Simulation summary

[LC-ωPBE-D3(BJ)/SMD//B3LYP-D4 with no outer waters] formation of [Sc(NO₃)(H₂O)₅]²⁺ and 2 H₂O from [Sc(H₂O)₇]³⁺ and NO₃⁻ in aqueous solution, ligand, in any protonation state: nitrate (remark: the same calculation in ωB97M-V/SMD missed its lab check; the method's mean absolute error on like measurements is 8.8 log units): log₁₀ K_bind (25 °C) = 7.0
[ωB97M-V/SMD//B3LYP-D4 with 12 explicit outer waters] the aqueous equilibrium [Ni(H2PO4)(H2O)5]⁺ + H2PO4⁻ ⇌ [Ni(H2PO4)2(H2O)4] + H2O, ligand, in any protonation state: phosphate (remark: this method missed its lab check; the method's mean absolute error on like measurements is 1.8 log units): log₁₀ K_bind (25 °C) = -0.1, standard reaction Gibbs energy at 25 °C = 0.6 kJ/mol
[ωB97M-V/C-PCM//B3LYP-D4 with no outer waters] reaction [Ru(H₂O)₆]³⁺ + CH₅N ⇌ [Ru(CH₅N)(H₂O)₅]³⁺ + H₂O in aqueous solution, ligand, in any protonation state: methylamine (remark: the same calculation in ωB97M-V/SMD missed its lab check): log₁₀ K_bind (25 °C) = 14.0
[r²SCAN-D4/SMD//B3LYP-D4 with 12 explicit outer waters] [Zn(C₃H₄N₂)(H₂O)₅]^2+ + C₃H₄N₂ <=> [Zn(C₃H₄N₂)₂(H₂O)₄]^2+ + H₂O (aqueous), ligand, in any protonation state: imidazole (remark: the same calculation in ωB97M-V/SMD missed its lab check; the method's mean absolute error on like measurements is 1.9 log units): log₁₀ K_bind (25 °C) = 3.0